First-principles data

compound, space group, system, theory, remark, result, experiment
AlAsO4, F-43m, -, DFT (PBEsol), doubtful, directional harmonic mean hole mass ⟨1/mh*⟩⁻¹ 1.760 m₀, -
Au₂Cd₃, P-3m1, -, optB88-vdW, -, stiffness matrix element C33 144.8 GPa; stiffness matrix element C44 18.72 GPa; isotropic Poisson ratio (VRH) 0.386; polycrystalline longitudinal sound velocity 3.142 km/s; aggregate shear-wave velocity VS 1.352 km/s; θD^el 162.6 K, -
Rb₂CaCl₂I₂, I4/mmm, +2% equibiaxial strain in (001), DD-RSH-CAM, -, calculated Eg 6.8 eV, -
RbGeSbI₆, P312, -, TASK, -, directional harmonic mean hole mass ⟨1/mh*⟩⁻¹ 6.443 m₀, -
AlRhF₆, R-3, -, r2SCAN meta-GGA, -, Voigt–Reuss–Hill shear modulus 50.99 GPa; Hill Young's modulus EH 117.9 GPa; ω_max(Γ) of the simulation cell 662.4 cm^-1; mixing enthalpy with respect to R-3c RhF₃ and R-3c AlF₃ 41.18 meV atom⁻¹; isotropic Poisson ratio (VRH) 0.156; polycrystalline longitudinal sound velocity 5.235 km/s, -
Rb₄AlGa₃Si₂Ge₂, Imm2, -, r2SCAN meta-GGA, -, heat of formation -0.2 eV atom⁻¹, -
Zr₂AgAl, Cmmm, -, HSE03, -, DOS within ~0.4 eV of EF 0.690 states/eV per atom, -
AlB2N3, P63mc, -, DFT (PBEsol), without LO-TO splitting, highest optical phonon frequency at Γ 1237 cm^-1, -
Al₆P₃AsSb₂, P3m1, -0.5% uniaxial deformation along [0001], r2SCAN meta-GGA, -, elastic strain energy 0.265 meV atom⁻¹; longitudinal stress in uniaxial tension (+) or compression (−) -0.724 GPa, -
Al2GeSe, I-42d, -, SevenNet-0 (machine-learned potential), -, bulk modulus 48 GPa, -
ScTi2Nb3Mo3Ga3, Cmm2, -, PET-OMAD-S (machine-learned potential), -, aggregate shear-wave velocity VS 2.838 km/s; θD^el 373.9 K, -
CaAgInSi₂, I-4m2, -, r2SCAN meta-GGA, -, lowest zone-center optical phonon frequency (negative if imaginary) -46.06 cm^-1, -
silica, I-4, -, HSEsol, -, calculated Eg 7.5 eV, SiO2 (phase not stated): band gap 9.0 eV (indirect)
Mg3Hg2Se5, I-4m2, -, DFT (PBEsol), -, mean atomic volume 27 Å3/atom, -
ZrSc₃Ag₄Ga₄, C2/m, -, PET-OMat-S (machine-learned potential), -, aggregate shear-wave velocity VS 2.432 km/s; θD^el 304.3 K, -
MgCu4Sn-type MgYNi₄, -, -, HSE06 hybrid DFT, without LO-TO splitting, highest optical phonon frequency at Γ 304 cm^-1, -